Calculated properties

r2SCAN+rVV10 predicts that CH2F2 on H-terminated Si(111), all top-layer Si dangling bonds capped by H (molecular adsorption, coverage 0.87 nm⁻²) (remark: not checked against measurements) has an E_slab+ads − E_slab − E_ads,free of -0.14 eV.

HSE06 on r2SCAN+rVV10 geometries gives polar o-Hf0.5Zr0.5O2 co-doped on the cation sublattice with Lu (12.5%) and Nb (12.5%) (zero stress, single Hf12Zr12Lu4Nb4O64 SQS, homogeneous polarization switching via the tetragonal phase) a calculated E_g (at the transition state) of 4.71 eV.

HSE06 on r2SCAN geometries predicts that an O atom (bonded to 1 In, 1 Ga and 2 Zn at 1.91 to 2.14 Å) in amorphous In-Ga-Zn oxide (In:Ga:Zn = 3:1:2) (defect-free, quenched sample 6) (remark: such values missed their lab check; a learned potential made the glass) has a ¹⁷O quadrupolar coupling constant C_Q of 3.29 MHz.

r2SCAN-D4//PBE0-D3(BJ) predicts that the gas-phase reaction Ga(iPr)3 + HF → Ga(iPr)2F + C3H8 has a heat of reaction at 298 K (ΔH, negative if exothermic) of -143.4 kJ mol⁻¹.

r2SCAN-D4//PBE0-D3(BJ) predicts that the gas-phase reaction SiH3(NEtMe) → SiH2 + HNEtMe (remark: not checked against measurements; the saddle lies below the separated products) has a one-step activation enthalpy at 298 K of 253.4 kJ mol⁻¹.

DD-PBE0 on HSE06 geometries gives N on O's site next to a vacancy of O in monoclinic HfO2 (space group P21/c) (charge 0, spin 1/2, on the O site with 4 Hf at a mean 2.20 Å and the O site with 3 Hf at a mean 2.08 Å, about C1 symmetry, nucleus: Hf with 6 O at 2.06 to 2.25 Å and 1 N at 2.19 Å, 6.16 Å from the atom with the most spin) (remark: hardly checked against measurements for such a metal; the orbital term is left out, and may be large; the isotropic part lacks core polarization) a ¹⁷⁷Hf isotropic hyperfine parameter a_iso of 19.3 MHz and a ¹⁷⁷Hf dipolar HFC A_dip (A∥ = A_iso + 2A_dip) of 0.87 MHz.

optB88-vdW//rev-vdW-DF2 gives an adlayer of atomic C on Si-terminated PtSi(011) (axes b < a < c) (1.58 nm² cell) (remark: not checked against measurements; the surface itself rearranges) a ΔE_f per adsorbate at 10.1 nm^-2 vs. CH4(g) and H2(g), mean of 3.24 eV.

r2SCAN+rVV10 gives antipolar orthorhombic (Pbca) Hf0.5Zr0.5O2 with Ge on 6.25% of the cation sites (clamped to the polar phase's (001) plane at -2% biaxial strain, in its own lowest orientation, one quasi-random Hf15Zr15Ge2O64 cell) (remark: not checked against measurements) a smallest pseudocubic lattice constant of 4.917 Å, a middle pseudocubic lattice parameter of 5.097 Å and a max(a_pc, b_pc, c_pc) of 5.172 Å.

PBEsol gives a 3-atom Nb cluster on the bare TiN(100) surface (lowest-lying isomer found, unreacted with the support) (remark: the same calculation in r2SCAN+rVV10 missed its lab check) a −E_form per atom of the adsorbed cluster, relative to isolated adatoms (positive = stable) of 1.67 eV, a ΔE for detaching one adatom to infinite separation on the surface of 2.04 eV and an energy per metal atom referenced to the bulk phase of the metal of 2.06 eV.

LC-ωPBE-D3(BJ)/SMD//B3LYP-D4 gives Si–O scission (cluster: Si(OSiH3)(CH3)2-OSiH3, model for: low-k SiCOH, etchant: aq. HF with H3O⁺) (1 M pre-complexed etchant, +3 explicit H2O, direct reaction, no adduct formed) (remark: this method missed its lab check) a Gibbs free energy of the reactant complex relative to the separated reactants at 25 °C of 31.5 kJ mol⁻¹, a free energy of activation for Si–F bond formation with Si–O bond cleavage and 3 hydrogen transfers at 25 °C, measured from the isolated reactants of 82.1 kJ mol⁻¹ and a G(product complex) − G(separated reactants) at 25 °C of 15.2 kJ mol⁻¹.

PBEsol ΔSCF on r2SCAN geometries gives O on N's site next to a vacancy of N in beta-Si3N4 (space group P63/m) (charge 0, on the N site with 3 Si at 1.73 Å and the N site with 3 Si at 1.73 to 1.74 Å, atom: O with 2 Si at 1.65 Å, part of the defect) (remark: such values missed their lab check) an O 1s BE shift referenced to the oxygen-on-nitrogen defect with charge +1 of -1.81 eV.

ωB97X-D3(BJ) predicts that gaseous Mo(Me-amd)⁻ (septet, anion of: (N,N'-dimethylacetamidinato)molybdenum) (remark: a ground state's spin is unsure) has a zero-point vibrational energy (ZPVE) of 3.523 eV.

r2SCAN-D4//PBE0-D3(BJ) predicts that the gas-phase reaction [GaCl2(OH)]2 → 2 GaCl2(OH) (remark: not checked against measurements) has a dissociation enthalpy ΔH at 298 K of 200.0 kJ mol⁻¹.

HSE06 on r2SCAN+rVV10 geometries predicts that 5-layer WS2 with AbA BaB AcA CbC BcB stacking (stacking notation starts at the bottom, capitals mark anions) (remark: not checked against measurements) has a conduction band minimum at K relative to the top vacuum level of -3.903 eV, a contribution of layer 1 from the bottom to the conduction band minimum of 0.00 %, a contribution of layer 2 from the bottom to the conduction band minimum of 100 %, a contribution of layer 3 from the bottom to the conduction band minimum of 0.00 %, a contribution of layer 4 from the bottom to the conduction band minimum of 0.00 % and a contribution of layer 5 from the bottom to the conduction band minimum of 0.00 %.

ωB97M-V//ωB97X-D3(BJ) predicts that gaseous OsOCl⁺ (cation of: chlorooxoosmium) (remark: a ground state's spin is unsure) has a ground-state multiplicity of 3.

HSE06 on r2SCAN geometries gives an O atom (neighbours Ga at 1.89 Å (which has 3 O), In at 2.21 Å (5 O), In at 2.29 Å (6 O), In at 2.37 Å (6 O); 2.66 Å from the defect) at an O vacancy (charge +1; the missing O was bonded to 3 In and 1 Ga; nearest metals Ga at 1.9 Å, In at 2.1 Å, In at 2.4 Å, In at 2.5 Å and In at 3.7 Å) in a-InGaO (In:Ga = 3:1) (remark: not checked against measurements; a learned potential made the glass; this form is never the stable one in HSE06) a Fermi contact coupling A_iso of ¹⁷O of -56.5 MHz, a smallest-magnitude principal value of the ¹⁷O hyperfine tensor of -44.7 MHz, an intermediate-magnitude ¹⁷O A-tensor principal component of -45.2 MHz and an oxygen-17 principal hyperfine parameter A of largest magnitude of -79.5 MHz.

B3LYP-D4/C-PCM predicts that the transition state in the aqueous cleavage of the Ga-Sb bond of GaCl2(H2O)-SbH2 (a cluster model of GaSb) by OH⁻ (3 further explicit waters, etchant at 1 mol/L, hydrolysis; at this point: Ga-O forms, Ga-Sb breaks and 2 H transfers) has a Ga–Sb distance to the leaving group of 2.670 Å, a magnitude of the imaginary frequency ν‡ of 1226 1/cm, a d(Ga–O) of the forming bond of 2.053 Å and a ∠(incoming group···central atom–leaving group) of 84 °.

PBEsol predicts that rutile TiO2 ((101) film clamped to the lattice of SnO2, space group Pc, the ideal rutile cell's axes) (remark: not checked against measurements; the cell is polar, so this may be a frozen ferroelectric's response; undoped rutile TiO2 comes out much too soft) has an ionic contribution to the polarization based on formal charges of 36.8 μC/cm2.

ωB97M-V/C-PCM//B3LYP-D4 predicts that H2O2 + Ge(OH)3(OGeF(OH)2) → GeF(OH)2(OOH) + Ge(OH)4 (in water) (1 molar in pure water, molecules treated as undissociated, explicit solvent omitted) (remark: checked against only a few measurements) has a Gibbs free energy of reaction at 25 °C of 21.1 kJ mol⁻¹.

rev-vdW-DF2//r2SCAN+rVV10 predicts that the reaction Hf(OtBu)4 → Hf(OtBu)3* + OtBu* (Hf(OtBu)4 = tetrakis(tert-butoxo)hafnium) on W (110), bare (1.48 nm² supercell) (remark: not checked against measurements) has a reaction energy with the products still adsorbed and the surface annealed, referenced to the separated reactants of -3.01 eV.

r2SCAN on r2SCAN+rVV10 geometries predicts that an F atom (in F5W; bonded to W, and to Ru of the surface; F-W 1.97 Å, F-surface Ru 2.21 Å; one of 2 alike) of the adsorbed product of the step WF6 → WF5* + F* on bare (0001)-oriented ruthenium surface (adsorption density 0.99 nm⁻²) (remark: the product may have lower forms) has a ground-state Bader charge of F of -0.65 e, a Bader charge of F with the core hole (hole charge included) of -0.02 e and a change in adsorbate Bader electron population from the ground state to the core-hole state (overestimates electron transfer) of 0.65.

rev-vdW-DF2 gives the MoF6 + SiCl3 → MoF5 + SiCl3F reaction with all species adsorbed on Si-terminated Mo3Si(110) (remark: the saddle is only one stage's, and another may be higher; DFT didn't follow the whole path) a Mo-F separation at the saddle point for the dissociating bond of 1.94 Å, a F-Si bond length in the transition state (forming bond) of 2.41 Å, a transition-state imaginary-mode wavenumber with immobile slab atoms, sign dropped of 98 1/cm, a net adsorbate charge at the transition state from Bader analysis of -2.00 e and a zero-point energy correction to the forward activation energy of 0.03 eV.

RPBE on rescaled rev-vdW-DF2 geometries gives Pd_Si in NiSi(111) (Ni/Si-terminated, site depth 4.9 Å) (indices refer to a cell with b < a < c) (remark: the same calculation in rev-vdW-DF2 missed its lab check on pure metals) a formation energy of substitutional Pd on the Si site (referenced to the elemental solids) of 1.20 eV.

harmonic transition-state theory on optB88-vdW//rev-vdW-DF2 gives splitting of chemisorbed Al(C2H5)Cl into adsorbed Al(C2H5) and a chlorine adatom on Al-terminated Al3Ta(110) (remark: the same calculation in rev-vdW-DF2 missed its lab check on barriers; no saddle was found on the path) a base-10 logarithm of the forward reaction rate constant in s⁻¹ at 200 °C of 8.3, a base-10 logarithm of the forward reaction rate constant in s⁻¹ at 300 °C of 9.2 and a base-10 logarithm of the forward reaction rate constant in s⁻¹ at 400 °C of 9.9.